Task: estimate the DFT-r2SCAN result for the (331) surface of Sc3Ir4Ga8 [Fm-3m].
Answer: surface energy γ 1.44 J m⁻²